We ran CHGNet 0.3.0 (machine-learned potential) on ordered NaTa0.5Nb0.5O3 (space group R3, no. 146) (-1% biaxial strain in the (0001) plane) and found that its V/N is 12.3 Å3/atom.
When Ga6AsSb5 (space group Cm, no. 8) (+0.75% shear strain between [001] and [010]) is calculated with DFT (r2SCAN), the strain energy Es is 0.129 meV/atom and the τ_shear is 0.196 GPa.
We ran DFT-PBE on PbSiGe2 (space group P3m1, no. 156) and found that its DOS near EF (about ±0.2 eV) is 0.192 states/eV per atom.
When NaAlTe2 (space group I4/mcm, no. 140) (+4.5% uniaxial strain along [100], other dimensions held) is calculated with SCAN (remark: doubtful), the direction-averaged hole mass mh (harmonic mean) is 0.770 mₑ.
When ordered Cd0.8Zn0.2S (space group Imm2, no. 44) is calculated with DFT-PBE (remark: doubtful), the static k value is 10.2.
We ran SevenNet-0 (machine-learned potential) on NaH6SeO6F (space group R3, no. 146) and found that its Hill shear modulus is 16.56 GPa, its Hill Young's modulus EH is 42.92 GPa, its stiffness matrix element C11 is 56.80 GPa, its stiffness matrix element C12 is 18.64 GPa, its stiffness matrix element C13 is 26.26 GPa and its stiffness matrix element C33 is 60.64 GPa.
We ran DFT-PBEsol on La2VMoN4 (space group P-6m2, no. 187) and found that its DOS near EF (about ±0.2 eV) is 0.365 states/eV per atom.
When Mg6Zn2PN (space group P4/mmm, no. 123) is calculated with PET-OMat-S (machine-learned potential), the Hill shear modulus is 24.80 GPa, the Hill Young's modulus EH is 63.86 GPa, the stiffness matrix element C11 is 101.0 GPa, the stiffness matrix element C12 is 23.64 GPa, the stiffness matrix element C13 is 23.53 GPa and the stiffness matrix element C33 is 107.2 GPa.